Simulation summary

compound  case  functional  remark  result
adlayer of TaCp on Al-terminated Al3Ta(110)  A = 1.4 nm²  optB88-vdW//rev-vdW-DF2  not checked against measurements; a forced packing, past saturation  mean formation energy per adsorbate (5.0 per nm², against Ta(s), CH4(g) and H2(g)) 5.97 eV
N(CH$_{3}$)$_{2}$/Rh(111)  -  r2SCAN+rVV10//rev-vdW-DF2  the same calculation in rev-vdW-DF2 missed its lab check; the slab's lower magnetic state isn't used  formation energy (against CH4(g), NH3(g) and H2(g)) 1.17 eV